First-principles data

Within DFT (PBE), TaZrGe₂Si₂ (P2) (2/2 superlattice) is found to have a volume per atom of 16.4 Å³ per atom. Hf₂S₂SeTe (Cm) was studied in r2SCAN+D3(BJ), where its ΔHf equals -1.56 eV per atom. Cd₄TeSSe₂ (P3m1) (1/1 superlattice) was studied in hybrid DFT (HSE06), where its calculated bandgap equals 0.60 eV. MoWSe₂S₂ (P-6m2) (4/4 superlattice) was studied in DFT (PBE), where its harmonic mean of the directional hole effective masses equals 0.825 m₀. Within PBE+D3(BJ), SnInAg₂ (P2/m) (1/1 superlattice) is found to have a volume per atom of 20.8 Å³ per atom. Within DFT (PBEsol), Sn₂SSe (P3m1) is found to have a volume per atom of 26.3 Å³ per atom. A sheet of PbTl2GeTe2 was studied in PBE+D3(BJ), where its ΔHf equals 0.15 eV per atom. HgCdO₂ (P4/nmm) (4/4 superlattice) was studied in DFT (PBEsol), where its mass density equals 10.58 g/cm³, its average nearest-neighbor distance equals 2.345 Å, its lattice constant a equals 3.341 Å, its unit cell dimension c equals 19.40 Å, its Cd–neighbour distance averaged over the 6 closest atoms equals 2.356 Å and its Hg–neighbour distance averaged over the 6 closest atoms equals 2.411 Å. Within DFT (r2SCAN), ZnCdS2 (Pmmn) (4 + 4 superlattice) is found to have a calculated bandgap of 0.36 eV. Within r2SCAN+D3(BJ), H2CaCdO2Cl2 (P3m1) (2 + 2 superlattice) is found to have an average electron effective mass of 0.55 m₀. Within AM05, 1T-nickel ditelluride is found to have an average DOS within approximately ±0.4 eV of the Fermi level of 0.556 states/eV per atom. SnCsBr₂Cl (P4/mmm) was studied in DFT (PBEsol), where its ΔHf equals -1.40 eV per atom. Within PET-MAD-S 1.6+D3(BJ) (machine-learned potential), GaAlSc₄N₆ (Pmmm) (1/1 superlattice) is found to have a ΔHf of -1.78 eV per atom. ZrHfS₂SeTe (Cm) (1/1 superlattice) was studied in DFT (LDA) (remark: doubtful: it includes the strain energy of another functional's geometry), where its ΔHf equals -1.38 eV per atom. Within PET-OMAD-S (machine-learned potential), Zn₂HgCdS₂Se₂ (P3m1) (2/2 superlattice) is found to have a ΔHf of -0.55 eV per atom. Within DFT (LDA), a nanosheet of PtO₂ (platinic oxide) is found to have a calculated bandgap of 1.70 eV.